DFT results

According to rev-vdW-DF2, SF₇B (P2₁3) has a density of 1.69 g/cm³.
According to r2SCAN+rVV10, Ga₈Te₇Se₅ (Pm) has a density of 5.01 g/cm³, an energy above competing phases of 18 meV/atom and a cohesive energy of 3.26 eV/atom.
At the r2SCAN level, BeTiSi (P6₃/mmc) shows a density of 3.74 g/cm³, an energy above competing phases of 36 meV/atom, a cohesive energy of 4.94 eV/atom and a states at Fermi level of 0.24 per eV per atom.
At the r2SCAN level, PbMo4Re2Se2S6 (P-1) shows a density of 7.40 g/cm³, an energy above competing phases of 15 meV/atom and a cohesive energy of 4.96 eV/atom.
According to r2SCAN+rVV10, HfCuTlTe₃ (P2₁/m) has a density of 8.00 g/cm³ and a cohesive energy of 4.07 eV/atom.
According to r2SCAN, bixbyite Ga₂O₃ has a density of 6.26 g/cm³, an energy above competing phases of 34 meV/atom and a cohesive energy of 4.89 eV/atom. In experiments on Ga2O3 (C2/m), the cohesive energy is 4.94 eV per atom (heats of formation). In experiments on Ga2O3 (alpha, R-3c), the density is 6.44 g/cm³.
At the r2SCAN level, AlGaO₃ (R32) shows a density of 5.30 g/cm³, an energy above competing phases of 20 meV/atom and a cohesive energy of 5.67 eV/atom.
According to r2SCAN, Ni₈FeHo₇Sb₈ (F4̄3m) has a density of 9.03 g/cm³ and an energy above competing phases of 41 meV/atom.
According to r2SCAN, TiNb2C3 (P-3m1) has a density of 6.85 g/cm³, an energy above competing phases of 22 meV/atom, a cohesive energy of 7.49 eV/atom and a states at Fermi level of 0.29 per eV per atom.
At the r2SCAN+rVV10 level, Pb₂PoTe (Fd3̄m) shows a density of 8.86 g/cm³, an energy above competing phases of 3 meV/atom and a cohesive energy of 3.20 eV/atom.
According to r2SCAN, TaAlO₄ (Pbcn) has a density of 7.52 g/cm³, an energy above competing phases of -27 meV/atom and a cohesive energy of 7.03 eV/atom. Measurements on it find a density of 7.47 g/cm³ (alumotantite).
At the r2SCAN level, InBa₃P₃ (Pnma) shows a density of 4.62 g/cm³, an energy above competing phases of -32 meV/atom and a cohesive energy of 3.82 eV/atom.
According to r2SCAN, TiAl₂BeO₆ (Pnma) has a density of 3.91 g/cm³, an energy above competing phases of -6 meV/atom and a cohesive energy of 6.54 eV/atom.
At the r2SCAN level, MgAg₂GeO₄ (I4̄) shows a density of 5.70 g/cm³, an energy above competing phases of 42 meV/atom and a cohesive energy of 4.32 eV/atom.
According to r2SCAN+U, Mo₄Cs₂O₁₃ (R3) has a density of 4.47 g/cm³ and an energy above competing phases of 11 meV/atom.
According to r2SCAN+rVV10, LuBO₃ (Cmcm) has a density of 7.49 g/cm³ and a cohesive energy of 7.27 eV/atom. Experimentally, LuBO3 (phase not stated) has a density of 6.9 g/cm³.
According to r2SCAN+rVV10, Be₁₃Cu₂Te₁₄ (R3m) has a density of 5.22 g/cm³, an energy above competing phases of 27 meV/atom and a cohesive energy of 3.63 eV/atom.
At the r2SCAN+rVV10 level, HgBa₂Ge (Fm3̄m) shows a density of 6.80 g/cm³, a cohesive energy of 2.97 eV/atom and a states at Fermi level of 0.047 per eV per atom.
At the r2SCAN level, Cu3Ge (Fm-3m) shows a density of 8.78 g/cm³, a cohesive energy of 3.82 eV/atom and a states at Fermi level of 0.22 per eV per atom.
At the r2SCAN+rVV10 level, TiMg₂N₂ (P3̄m1) shows a density of 3.45 g/cm³, an energy above competing phases of 77 meV/atom, a cohesive energy of 4.86 eV/atom and a states at Fermi level of 0.32 per eV per atom.
According to r2SCAN+rVV10, Sb₂TeSe₂ (P3̄m1) has a density of 5.94 g/cm³, an energy above competing phases of 53 meV/atom and a cohesive energy of 2.87 eV/atom.
At the r2SCAN+D4 level, Y₂HPO₂ (Cmcm) shows a density of 4.55 g/cm³.
According to r2SCAN+rVV10, cinnabar-type HgSe (P3₂21) has a density of 8.83 g/cm³, an energy above competing phases of -157 meV/atom and a cohesive energy of 1.96 eV/atom. Measurements on HgSe (F-43m) find a cohesive energy of 344 kJ/mol, or 1.78 eV per atom (heats of formation). Measurements on HgSe (tiemannite, F-43m) find a density of 8.239 g/cm³ (X-ray).
At the r2SCAN+rVV10 level, In₄CoCu₁₁S₁₆ (P4̄m2) shows a density of 4.74 g/cm³, an energy above competing phases of 18 meV/atom, a cohesive energy of 3.92 eV/atom and a states at Fermi level of 0.63 per eV per atom.